{"formula": "bare C54-TiSi2(001) slab", "case": "reaction Hf(NEtMe)4 → C12H31HfN4* + H* (by C-H scission, with further changes of bonds; Hf(NEtMe)4 = tetrakis(ethylmethylamido)hafnium), 1.57 nm² cell, gas at 10 Pa", "xc": "transition-state theory on optB88-vdW//r²SCAN+rVV10", "remark": "r2SCAN+rVV10 missed its lab check on sticking probabilities; assumes that the H is carried off; includes a rearrangement of the surface; other bonds change too; the slab has a lower form", "log10 of net reaction events per site per second at 150 °C, disregarding competing reactions": -0.4, "log10 of net reaction events per site per second at 250 °C, disregarding competing reactions": 1.9, "log10 of net reaction events per site per second at 350 °C, disregarding competing reactions": 3.4, "log10 of net reaction events per site per second at 450 °C, disregarding competing reactions": 3.9}
{"formula": "OH-terminated amorphous SiO2 (4.1 OH nm⁻²)", "case": "reaction [CHO2]* + Hf(NMe2)4 → NMe2* + [CHO2]Hf(NMe2)3 (Hf(NMe2)4 = tetrakis(dimethylamido)hafnium) at a full inhibitor layer of HCOOH (bound by HCOOH + OH* → CHO2* + H2O; 4.1 per nm²), less one molecule per cell,, 1.45 nm² cell, gas at 10 Pa", "xc": "transition-state theory on optB88-vdW//r²SCAN+rVV10", "remark": "not checked against measurements; a higher saddle may lie on the way; one patch of a glass that a learned potential made; the slab has a lower form; with estimated vibrations", "log10 of net reaction events per site per second at 150 °C, disregarding competing reactions": -2.7, "log10 of net reaction events per site per second at 250 °C, disregarding competing reactions": -3.2, "log10 of net reaction events per site per second at 350 °C, disregarding competing reactions": -3.5}
{"formula": "β-Si3N4(0001) terminated with 6.0 Cl/nm² and 6.0 NH/nm²", "case": "reaction Cl* + BuSH → SBu* + HCl (BuSH = butanethiol), 1.50 nm² cell, gas at 10 Pa", "xc": "transition-state theory on ωB97M-V//r²SCAN+rVV10", "remark": "r2SCAN+rVV10 missed its lab check on sticking probabilities", "log10 of net reaction events per site per second at 150 °C, disregarding competing reactions": -21.9, "log10 of net reaction events per site per second at 250 °C, disregarding competing reactions": -18.0, "log10 of net reaction events per site per second at 350 °C, disregarding competing reactions": -15.4, "log10 of net reaction events per site per second at 450 °C, disregarding competing reactions": -13.4}
{"formula": "OH-terminated a-MoO3 (4.1 OH/nm²) as a model for molybdenum native oxide", "case": "reaction Hf(NMe2)4 → Hf(NMe2)3* + NMe2* (Hf(NMe2)4 = tetrakis(dimethylamido)hafnium), 1.46 nm² cell, gas at 10 Pa", "xc": "transition-state theory on rev-vdW-DF2//r²SCAN+rVV10", "remark": "this method missed its lab check on sticking probabilities; a structure isn't fully relaxed; an electron probably moves on adsorption; crowded by its periodic images; from a constrained structure, not a true saddle; its electronic state is in doubt; one patch of a glass that a learned potential made; with estimated vibrations", "log10 of net reaction events per site per second at 150 °C, disregarding competing reactions": 3.6, "log10 of net reaction events per site per second at 250 °C, disregarding competing reactions": 4.1, "log10 of net reaction events per site per second at 350 °C, disregarding competing reactions": 3.7, "log10 of net reaction events per site per second at 450 °C, disregarding competing reactions": 2.2}
{"formula": "clean Ru(0001)", "case": "reaction Ru(chd)(CO)3 → C9H7O3Ru* + H* (by C-H scission; Ru(chd)(CO)3 = tricarbonyl(1,3-cyclohexadiene)ruthenium) at a full inhibitor layer of acetylacetone (enol) (bound by Hacac → C5H7O2* + ½ H2; 2.5 per nm²), less one molecule per cell,, 1.57 nm² cell, gas at 10 Pa", "xc": "transition-state theory on r²SCAN+rVV10", "remark": "not checked against measurements; assumes that the H is carried off; with estimated vibrations", "log10 of net reaction events per site per second at 150 °C, disregarding competing reactions": -2.7, "log10 of net reaction events per site per second at 250 °C, disregarding competing reactions": 0.3, "log10 of net reaction events per site per second at 350 °C, disregarding competing reactions": 2.3}
{"formula": "hydroxylated m-ZrO2(-111) slab carrying 4.5 bridging OH per nm²", "case": "reaction HfCp(OMe)3 → Hf(C5H5)(OMe)2* + OMe* (with one of the surface's OH pulled off it and onto the Hf; HfCp(OMe)3 = (cyclopentadienyl)trimethoxohafnium), 1.33 nm² cell, gas at 10 Pa", "xc": "transition-state theory on HSE06-D3(BJ)//r²SCAN+rVV10", "remark": "r2SCAN+rVV10 missed its lab check on sticking probabilities; includes a rearrangement of the surface; the product can fall back, so it assumes a further step that takes 1 s; the product is barely a minimum; with estimated vibrations", "log10 of net reaction events per site per second at 150 °C, disregarding competing reactions": -11.0, "log10 of net reaction events per site per second at 250 °C, disregarding competing reactions": -8.7, "log10 of net reaction events per site per second at 350 °C, disregarding competing reactions": -7.1, "log10 of net reaction events per site per second at 450 °C, disregarding competing reactions": -5.9}
{"formula": "clean W(110)", "case": "reaction AlMe2(OiPr) → AlMe(OiPr)* + Me* (AlMe2(OiPr) = isopropoxodimethylaluminium) at a full inhibitor layer of butanethiol (bound by BuSH → C4H9* + S* + ½ H2; 2.7 per nm²), 1.48 nm² cell, gas at 10 Pa", "xc": "transition-state theory on rev-vdW-DF2//r²SCAN+rVV10", "remark": "not checked against measurements; from a constrained structure, not a true saddle; the inhibitors move aside, over an unknown barrier; the product can fall back, so it assumes a further step that takes 1 s; the top may be a constrained point on the way into the layer; with estimated vibrations", "log10 of net reaction events per site per second at 150 °C, disregarding competing reactions": -6.7, "log10 of net reaction events per site per second at 250 °C, disregarding competing reactions": -8.4, "log10 of net reaction events per site per second at 350 °C, disregarding competing reactions": -9.6}
{"formula": "native copper oxide modeled as Cu2O(100) with 5.6 bridging OH nm⁻²", "case": "reaction O-H* + AlMe2(OiPr) → O-AlMe(OiPr)* + CH4 (AlMe2(OiPr) = isopropoxodimethylaluminium), 1.43 nm² cell, gas at 10 Pa", "xc": "transition-state theory on rev-vdW-DF2//r²SCAN+rVV10", "remark": "this method missed its lab check on sticking probabilities; includes a rearrangement of the surface; with estimated vibrations", "log10 of net reaction events per site per second at 150 °C, disregarding competing reactions": 4.4, "log10 of net reaction events per site per second at 250 °C, disregarding competing reactions": 4.3, "log10 of net reaction events per site per second at 350 °C, disregarding competing reactions": 4.1, "log10 of net reaction events per site per second at 450 °C, disregarding competing reactions": 3.5}
{"formula": "clean Cu(110)", "case": "reaction HfCl4 → HfCl3* + Cl*, 1.08 nm² cell, gas at 10 Pa", "xc": "transition-state theory on r²SCAN+rVV10", "remark": "this method missed its lab check on sticking probabilities; the product can fall back, so it assumes a further step that takes 1 s; the saddle may be that of another motion", "log10 of net reaction events per site per second at 150 °C, disregarding competing reactions": -5.2, "log10 of net reaction events per site per second at 250 °C, disregarding competing reactions": -3.9, "log10 of net reaction events per site per second at 350 °C, disregarding competing reactions": -3.1, "log10 of net reaction events per site per second at 450 °C, disregarding competing reactions": -2.5}
{"formula": "amorphous Al2O3 with 7.2 OH per nm²", "case": "reaction [CH3O3S]* + MoO2Cl2 → Cl* + [CH3O3S]MoO2Cl at a full inhibitor layer of methanesulfonic acid (bound by MeSO3H + OH* → CH3SO3* + H2O; 3.6 per nm²), 1.11 nm² cell, gas at 10 Pa", "xc": "transition-state theory on r²SCAN+rVV10", "remark": "not checked against measurements; from a constrained structure, not a true saddle; one patch of a glass that a learned potential made; the slab has a lower form; the true top may be higher; with estimated vibrations", "log10 of net reaction events per site per second at 250 °C, disregarding competing reactions": -3.9, "log10 of net reaction events per site per second at 400 °C, disregarding competing reactions": -2.4, "log10 of net reaction events per site per second at 550 °C, disregarding competing reactions": -1.8}
{"formula": "amorphous HfO2 with 6.7 OH per nm²", "case": "reaction Hf(NMe2)4 → HfC8H24N4(H)* (in which the surface's O-H bond parts, with what it took from the surface in brackets; Hf(NMe2)4 = tetrakis(dimethylamido)hafnium) at a full inhibitor layer of aniline (bound by aniline + OH* → C6H6N* + H2O; 4.2 per nm²), 1.19 nm² cell, gas at 10 Pa", "xc": "transition-state theory on HSE06-D3(BJ)//r²SCAN+rVV10", "remark": "not checked against measurements; a product has no bond to the surface, and might desorb; one patch of a glass that a learned potential made; the product can fall back, so it assumes a further step that takes 1 s; with estimated vibrations", "log10 of net reaction events per site per second at 150 °C, disregarding competing reactions": -17.6, "log10 of net reaction events per site per second at 250 °C, disregarding competing reactions": -18.2, "log10 of net reaction events per site per second at 350 °C, disregarding competing reactions": -18.6}
{"formula": "OH-terminated amorphous TiO2 (4.1 OH nm⁻²)", "case": "reaction [C6H6N]* + MoCl5 → Cl* + [C6H6N]MoCl4 at a full inhibitor layer of aniline (bound by aniline + OH* → C6H6N* + H2O; 2.7 per nm²), 1.46 nm² cell, gas at 10 Pa", "xc": "transition-state theory on r²SCAN+rVV10", "remark": "not checked against measurements; from a constrained structure, not a true saddle; in the adsorbed product the ligand only bridges to the surface; its electronic state is in doubt; one patch of a glass that a learned potential made; the products lie above the transition state; with estimated vibrations", "log10 of net reaction events per site per second at 250 °C, disregarding competing reactions": 4.1, "log10 of net reaction events per site per second at 400 °C, disregarding competing reactions": 4.1, "log10 of net reaction events per site per second at 550 °C, disregarding competing reactions": 4.0}
{"formula": "amorphous WO3 with 4.1 OH per nm² (a model of tungsten's native oxide)", "case": "reaction MoCl5 → MoCl4* + Cl* at a full inhibitor layer of bis(dimethylamino)dimethylsilane (bound by SiMe2(NMe2)2 + 2 H* → SiC4H13N* + C2H7N; 2.0 per nm²), less one molecule per cell,, 1.46 nm² cell, gas at 10 Pa", "xc": "transition-state theory on rev-vdW-DF2//r²SCAN+rVV10", "remark": "not checked against measurements; an unconfirmed saddle; one patch of a glass that a learned potential made; the product can fall back, so it assumes a further step that takes 1 s; with estimated vibrations", "log10 of net reaction events per site per second at 250 °C, disregarding competing reactions": -4.8, "log10 of net reaction events per site per second at 400 °C, disregarding competing reactions": -5.7, "log10 of net reaction events per site per second at 550 °C, disregarding competing reactions": -7.1}
{"formula": "clean TiN(100) surface", "case": "reaction Ru(PhEt)(Et-chd) → Ru(PhEt)* + Et-chd* (Ru(PhEt)(Et-chd) = (1-ethyl-1,4-cyclohexadiene)(ethylbenzene)ruthenium) at a full inhibitor layer of acetic acid (bound by AcOH → C2H3O2* + ½ H2; 5.6 per nm²), less one molecule per cell,, 1.78 nm² cell, gas at 10 Pa", "xc": "transition-state theory on r²SCAN+rVV10", "remark": "not checked against measurements; a by-product's leaving isn't counted; a spectator ligand has slipped on or left its metal; from a constrained structure, not a true saddle; with estimated vibrations", "log10 of net reaction events per site per second at 150 °C, disregarding competing reactions": -26.3, "log10 of net reaction events per site per second at 250 °C, disregarding competing reactions": -21.5, "log10 of net reaction events per site per second at 350 °C, disregarding competing reactions": -18.2}
{"formula": "bare Mo(110)", "case": "reaction MoCp2H2 → MoH(C5H5)2* + H* (MoCp2H2 = bis(cyclopentadienyl)dihydridomolybdenum) at a full inhibitor layer of acetic acid (bound by AcOH → C2H3O* + O* + ½ H2; 3.9 per nm²), less one molecule per cell,, 1.54 nm² cell, gas at 10 Pa", "xc": "transition-state theory on rev-vdW-DF2//r²SCAN+rVV10", "remark": "not checked against measurements; a higher saddle may lie on the way; an unconfirmed saddle; assumes that the H is carried off; the inhibitors move aside, over an unknown barrier; with estimated vibrations", "log10 of net reaction events per site per second at 150 °C, disregarding competing reactions": 4.1, "log10 of net reaction events per site per second at 250 °C, disregarding competing reactions": 3.5, "log10 of net reaction events per site per second at 350 °C, disregarding competing reactions": 2.8}
{"formula": "OH-terminated amorphous Ta2O5 (4.7 OH nm⁻²)", "case": "reaction Mo(PhEt)2 → Mo(PhEt)* + PhEt (Mo(PhEt)2 = bis(ethylbenzene)molybdenum), 1.27 nm² cell, gas at 10 Pa", "xc": "transition-state theory on rev-vdW-DF2//r²SCAN+rVV10", "remark": "this method missed its lab check on sticking probabilities; a lower path may exist; crowded by its periodic images; from a constrained structure, not a true saddle; one patch of a glass that a learned potential made; the slab has a lower form; with estimated vibrations", "log10 of net reaction events per site per second at 150 °C, disregarding competing reactions": -17.6, "log10 of net reaction events per site per second at 250 °C, disregarding competing reactions": -14.6, "log10 of net reaction events per site per second at 350 °C, disregarding competing reactions": -12.6, "log10 of net reaction events per site per second at 450 °C, disregarding competing reactions": -11.1}